DFT results

formula, space group, system, method, remark, result
the aqueous cleavage of the Si-N bond of Si(NH2)(OH)2-NH2 (a cluster model of silicon nitride) by H3PO4, -, "3 further explicit waters, etchant at 1 mol/L, associative path", PBE0-D3(BJ)/SMD//B3LYP-D4, this method missed its lab check, "ΔG(separated reactants → reactant complex) at 25 °C -27.5 kJ mol⁻¹; first transition-state free energy referenced to the reactants at infinite separation (silicon–oxygen bond formation, 25 °C) -3.4 kJ mol⁻¹; G_rel of the 1st intermediate (adduct, T = 25 °C, referenced to separated reactants) -37.6 kJ mol⁻¹; Gibbs free energy of TS2 (2 H transfers) relative to the separated reactants at 25 °C -23.7 kJ mol⁻¹; ΔG(separated reactants → adduct Int2) at 25 °C -71.4 kJ mol⁻¹; Gibbs free energy of TS3 (Si-N bond cleavage) relative to the separated reactants at 25 °C -34.9 kJ mol⁻¹"
gas-phase dissociation GeMe2F → GeMe2 + F, -, -, r²SCAN-D4//ωB97X-D3(BJ), not checked against measurements; a structure keeps a stray imaginary mode, bond dissociation energy at 0 K 4.55 eV
Al(hfac)(CH3)2 adsorbed on Rh(211), -, hfac: hexafluoroacetylacetonate, RPBE//rev-vdW-DF2, "the same calculation in rev-vdW-DF2 missed its lab check; some starts fell apart, so it may be short-lived", "adsorption energy E_ads (negative = bound) -0.08 eV; reaction energy of formation from solid aluminum and the gases CH4, H2O, HF and H2 10.97 eV"
interstitial H near the interface of Si4O5N2 on Si(001), -, "2.4 Å into the Si from interface 1, bonded to 2 Si at charge +1, bonded to 1 Si at charge -1", DFT-HSE06, one site in one model; its depth differs with its charge; this method missed its lab check; includes rebonding, "mass-weighted atomic displacement on charge capture or emission, ΔQ (+1/-1) 7.1 amu^½ Å"
"hydroxylated monoclinic ZrO2(-111), with 4.5 bridging OH per nm²", -, "reaction O-H* + Hf(NMe2)4 → O-Hf(NMe2)3* + HNMe2 (Hf(NMe2)4 = tetrakis(dimethylamido)hafnium) at a full inhibitor layer of ethanol (bound by EtOH + OH* → C2H5O* + H2O; 4.5 per nm²), less one molecule per cell,, 1.33 nm² cell, gas at 10 Pa", transition-state theory on optB88-vdW//r²SCAN+rVV10, not checked against measurements; with estimated vibrations, "Arrhenius activation energy at 250 °C, relative to the adsorbed state 0.16 eV; log10 of the rate constant from the adsorbed state in s⁻¹ at 250 °C 11.5; log10(k_rev/s⁻¹) at 250 °C 6.8; log10 of the probability of reaction per gas-surface collision at 250 °C -0.1"
antipolar o-HfO2 (Pbca) with 6.25% Bi cation substitution compensated by 1.56% vacancies on the O sublattice, -, "zero external stress, random alloy modelled by one Hf30Bi2O63 SQS", DFT (LDA), not checked against measurements, calculated bandgap energy (counting any defect levels) 2.5 eV
unsupported 2-cation-layer (111) slab cleaved from ferroelectric o-HfO2 (Pca21), -, "polar c axis, coverage of 4 H2O per 45 Å² on each face", one-shot HSE06 on r²SCAN+rVV10 orbitals and geometries, not checked against measurements; some molecules are loosely bound and turn easily; sensitive to the arrangement of H; the k-mesh can miss a band edge, depth of the bulk conduction band minimum below the vacuum level of the positive polar face 0.18 eV; electron affinity from the bulk CBM at the negative polar surface 0.57 eV
reaction ScCp2* + AlH(CH3)2Cl* → ScHCp2* + Al(CH3)2Cl* on Al/Sc-terminated Al3Sc(111), -, -, harmonic transition-state theory on rev-vdW-DF2, "this method missed its lab check on barriers; the saddle is only one stage's, and another may be higher; DFT didn't follow the whole path", "common logarithm of the rate constant of the forward reaction in s⁻¹ per site, at 200 °C and unit coverages 2.6; common logarithm of the rate constant of the forward reaction in s⁻¹ per site, at 300 °C and unit coverages 4.2; common logarithm of the rate constant of the forward reaction in s⁻¹ per site, at 400 °C and unit coverages 5.3; log10 k_b (s⁻¹ per site, unit coverages) at 300 °C 2.6"
bare W(110), -, "reaction HfCp2Me2 → Hf(C5H5)2Me* + Me* (HfCp2Me2 = bis(cyclopentadienyl)dimethylhafnium) at a full inhibitor layer of trimethoxy(propyl)silane (bound by Si(nPr)(OMe)3 → SiC5H13O2* + CH2O* + ½ H2; 2.0 per nm²), 1.48 nm² cell, gas at 10 Pa", transition-state theory on rev-vdW-DF2//r²SCAN+rVV10, "not checked against measurements; a product has no bond to the surface, and might desorb; an unconfirmed saddle; the inhibitors move aside, over an unknown barrier; with estimated vibrations", log10(k_rev/s⁻¹) at 250 °C 2.1
amorphous indium gallium zinc oxide with an atomic ratio of In:Ga:Zn = 5:1:6, -, "O atom (bonded to 2 In and 2 Zn at 2.00 to 2.19 Å), quenched sample no. 2, free of defects", HSE06 on r²SCAN geometries, "such values missed their lab check; a learned potential made the glass; the sign means little, as η is near 1", C_Q(¹⁷O) 3.36 MHz
the aqueous cleavage of the Si-O bond of SiF3-OSi(OH)2F (a cluster model of SiO2) by HF with H3O⁺, -, "3 further explicit waters, etchant at 1 mol/L, its parts already together, associative path", LC-ωPBE-D3(BJ)/SMD//B3LYP-D4, this method missed its lab check, "relative Gibbs energy of the post-reaction complex (25 °C, separated reactants as zero) 36.4 kJ mol⁻¹"
CH3C adlayer on the Si-terminated Mo5Si3(110) surface, -, slab cell with a surface area of 1.01 nm², rev-vdW-DF2, "not checked against measurements; at best metastable in rev-vdW-DF2; a forced packing, past saturation", "ΔE_f per adsorbate at 10.9 nm^-2 vs. CH4(g) and H2(g), mean 2.46 eV; ΔE_f per adsorbate at 11.9 nm^-2 vs. CH4(g) and H2(g), mean 2.79 eV"
amorphous-phase In2O3, -, "In atom (neighbours O at 2.11, 2.12, 2.17, 2.20, 2.25 and 2.54 Å; nearest metal In at 3.21 Å; 2.58 Å from the defect) at interstitial H (charge +1; as a hydroxyl; nearest metals In at 2.6 Å, In at 2.6 Å, In at 2.6 Å, In at 3.1 Å and In at 3.5 Å)", LAK on r²SCAN geometries, "such values missed their lab check, which had only other elements; a learned potential made the glass", ¹¹⁵In NQCC (C_Q) 215 MHz; EFG asymmetry parameter η 0.69
a regular Al-O bond near the interface of amorphous HfO2 on amorphous Al2O3, -, "0.3 Å into the amorphous Al2O3 from interface 2, total charge 0, reaction: among the atoms of Al-O + H2, a step that breaks H-H and forms Hf-H, Hf-H and O-H", r²SCAN+rVV10, one path at one site in one model; not checked against measurements, "IS energy referenced to the separated reactants, neutral site and gas-phase H2 0.45 eV; final-state energy, E_FS, with the bare neutral site and H2 in the gas phase as the energy zero 1.44 eV"
fcc Cu Σ27(115)[1-10] symmetric tilt grain boundary with a solute O atom, -, 1.00 nm² per solute atom, RPBE, only its sign in r2SCAN was checked against measurements, "Rice-Wang change in work of separation per solute atom, solute left in its as-cleaved position (negative if embrittling) -1.29 eV"
single Ga interstitial in a-C:H with 36% H content, -, "q = 0, mean over supercells", DD-PBE0 on r²SCAN geometries, not checked against measurements; the glass is a bond-switching model; charge or spin leaves the guest in some cells; a lower path may be missing, migration barrier over 10 Å from the lowest-energy site 2.67 eV
amorphous indium gallium zinc oxide with an atomic ratio of In:Ga:Zn = 2:1:2, -, "Ga atom (bonded to 4 O; 3.41 Å from the defect) at an O vacancy holding one H (charge +1; as H on metal; the missing O was bonded to 3 In and 1 Ga; nearest metals Ga at 1.9 Å, In at 2.2 Å, In at 2.4 Å, In at 2.5 Å and Ga at 3.4 Å)", DFT-r2SCAN, such values missed their lab check; a learned potential made the glass, ⁷¹Ga NMR quadrupolar coupling parameter C_Q -22.0 MHz; EFG asymmetry parameter η 0.65
Ti(C2H5)F3* decomposition to TiF3* + C2H5* on an Al-terminated γ-TiAl(110) slab, -, -, harmonic transition-state theory on r²SCAN+rVV10//rev-vdW-DF2, the same calculation in rev-vdW-DF2 missed its lab check on barriers; the slab's lower magnetic state isn't used, base-10 logarithm of the forward reaction rate constant in s⁻¹ at 200 °C 1.9; base-10 logarithm of the forward reaction rate constant in s⁻¹ at 300 °C 4.0; base-10 logarithm of the forward reaction rate constant in s⁻¹ at 400 °C 5.5
amorphous Al2O3 with 7.2 OH per nm², -, "reaction O-H* + MoO2Br2 → O-MoO2Br* + HBr at a full inhibitor layer of bis(dimethylamino)dimethylsilane (bound by SiMe2(NMe2)2 + H* → SiC4H12N* + C2H7N; 1.8 per nm²), less one molecule per cell,, 1.11 nm² cell, gas at 10 Pa", transition-state theory on HSE06-D3(BJ)//r²SCAN+rVV10, not checked against measurements; one patch of a glass that a learned potential made; the slab has a lower form; with estimated vibrations, "Arrhenius activation energy at 400 °C, relative to the adsorbed state 0.73 eV; log10 of the rate constant from the adsorbed state in s⁻¹ at 400 °C 7.8; log10(k_rev/s⁻¹) at 400 °C 8.8; Arrhenius desorption energy E_des of the gaseous product, T = 400 °C 0.35 eV; 400 °C desorption rate constant of the gaseous product, as log10(k/s⁻¹) 12.1; log10 of the probability of reaction per gas-surface collision at 400 °C 0.0"
sulfur at the coherent interface between Ir(111) and Ru(0001), -, "most stable solute site, one solute atom every 0.77 nm², 1:1 match of surface cells, rotated 0°, Ru strained 0.5% and 0.5% in-plane", DFT-r2SCAN, "an idealized interface, with no sites tried inside the Ru", smallest S-Ru spacing around the S solute 2.27 angstrom; smallest S-Ir spacing around the S solute 2.81 angstrom; q_Bader of the S solute -0.32 e; Voronoi volume of the S solute 14.3 Å^3
gaseous Mo(C4H6)(CO), -, name: (butadiene)(carbonyl)molybdenum, B2GP-PLYP-D3(BJ)//ωB97X-D3(BJ), not checked against measurements, vertical ionization potential 6.99 eV; electron affinity at the fixed neutral geometry 0.77 eV
amorphous indium gallium zinc oxide with an atomic ratio of In:Ga:Zn = 1:1:4, -, "In atom (with a share of the trapped electrons; neighbours O at 2.12, 2.16, 2.29 and 2.36 Å; nearest metal Zn at 2.80 Å; 4.91 Å from the defect) at an O vacancy holding one H (charge -1; as H on metal; the missing O was bonded to 4 Zn; nearest metals Zn at 1.9 Å, Zn at 2.1 Å, Zn at 2.1 Å, Zn at 2.8 Å and Zn at 3.0 Å)", LAK ΔSCF on r²SCAN geometries, "not checked against measurements; a learned potential made the glass; it may ionize in a larger cell; metals trap two of the electrons, and in HSE06 such forms are almost never as stable as charge +1; without the cell's charged background, about 0.2 eV higher per unit of positive charge", In 3d core-level shift (CLS) from the mean In binding energy in the pristine film -0.68 eV
amorphous InGaZnO4 of low density (5.53 g/cm³), -, "Zn atom (bonded to 4 O; 3.60 Å from the defect) at an O vacancy holding two H (charge 0; as two H on metals; the missing O was bonded to 2 In and 1 Zn; nearest metals In at 2.0 Å, Zn at 2.1 Å, In at 2.1 Å, Zn at 3.6 Å and Zn at 3.6 Å)", DFT-r2SCAN, not checked against measurements; a learned potential made the glass; with the core hole its sign may differ, "initial-state Zn 1s core-level shift (CLS) from the mean Zn binding energy in the defect-free film -0.29 eV; Zn 1s binding energy shift without final-state effects, relative to the same atom in the absence of the defect 0.04 eV"
ordered Hf0.5Zr0.5O2, Pc, "defect pair of hydrogen in an interstitial position and a native oxygen interstitial, polar orthorhombic phase, Hf and Zr in alternate (001) planes, charge 0, spin 1/2, about C1 symmetry, nucleus: Hf with 7 O at 2.02 to 2.25 Å, 2.08 Å from the atom with the most spin", DFT-HSE06, this charge is never the stable one, integrated spin magnetization in the atom's Voronoi volume -0.014 electrons; l = 0 projected spin population in the atom's PAW sphere -0.001 electrons; integrated p spin density inside the atomic PAW sphere -0.001 electrons; atomic d spin population ρ_d (PAW sphere) -0.013 electrons